Calculated properties

r2SCAN+rVV10 shifted to the HSE06 gap run on C32H36N8O2Tl2 [P-1] finished: refractive index n (λ → ∞) = 1.78, high-frequency dielectric constant = 3.18, refractive index n (λ = 589 nm) = 1.82, zero-frequency electronic birefringence Δn(0) = 0.183, optical anisotropy Δn (589 nm) = 0.203, Abbe coefficient = 28
DFT (r2SCAN) run on MnCrMo [Imma] finished: CIELAB lightness L* = 83, a* value = -1, CIE b* = 1, C* = 1
DFT (r2SCAN) run on MnCr3Zr2 [C2/m] finished: bulk modulus B = 93 GPa
DFT (r2SCAN) run on Sr2Ru2As2N [C2/m] finished: 46 component of the elastic stiffness tensor in Voigt notation = 4.2 GPa
r2SCAN+rVV10 run on OsNaCl5 [C2/c] finished: E_f = -1.02 eV per atom
DFT (r2SCAN) run on Tl18MgNa14K6 [Pm-3] finished: distance between the nearest magnesium and thallium atoms = 3.15 Å, distance between the nearest sodium and thallium atoms = 3.22 Å, distance between the nearest potassium and thallium atoms = 3.67 Å
DFT (r2SCAN) run on CuCaGe [Pnma] finished: N_3d(E_F) of Ca in states/(eV·Ca atom) = 0.22, N_3d(E_F) of Cu in states/(eV·Cu atom) = 0.11, N_4s(E_F) of Ge in states/(eV·Ge atom) = 0.018, N_4p(E_F) of Ge in states/(eV·Ge atom) = 0.42
DFT (r2SCAN) run on LaAg8Ga4 [I4/mmm] finished: cell volume per atom = 18.1 Å³ per atom
DFT (r2SCAN) run on VO2F [Cc] finished: V 3d PDOS per atom integrated over occupied states = 2.8, band center ε_3d − E_VBM of occupied V states = -3.53 eV, O 2p PDOS per atom integrated over occupied states = 4.6, band center ε_2p − E_VBM of occupied O states = -2.38 eV, F 2p PDOS per atom integrated over occupied states = 5.5, band center ε_2p − E_VBM of occupied F states = -4.02 eV
r2SCAN+rVV10 shifted to the HSE06 gap run on SbS2H [Pnma] finished: refractive index at 589 nm for light polarized along a = 2.83, index of refraction along b at a wavelength of 589 nm = 3.54, refractive index along the c axis at 589 nm = 3.27
r2SCAN+rVV10 run on Ac4B4Br5 [C2/m] finished: wavelength of the dip in reflectivity = 640 nm, reflectivity at the dip wavelength = 22 %
r2SCAN+rVV10 run on TmLuS2Br2 [Pmm2] finished: conduction-band mass along the layers = 0.61 m0, electron density-of-states effective mass = 0.80 m0, CB effective density of states at room temperature = 1.8e+19 cm^-3, energy separation between the two lowest conduction bands = 0.55 eV, hole eff. mass = 0.71 m0, hole mass m_h along the layers = 0.50 m0
DFT (r2SCAN) run on Fe4Mo [I4/m] finished: logarithmic volume derivative of the magnetic moment = 0.90, hydrostatic bulk modulus = 196 GPa
DFT (r2SCAN) run on CoFe6Ge [P4/mmm] finished: bulk modulus B = 161 GPa
DFT (r2SCAN) run on SmI3O9 [P2_1/c] finished: bulk modulus B = 33 GPa
r2SCAN+rVV10 run on MgCaRb2Sb2 [P-4m2] finished: effective mass of holes in the a–b plane = 1.2 m0, c-axis hole mass m_h,c = 10 m0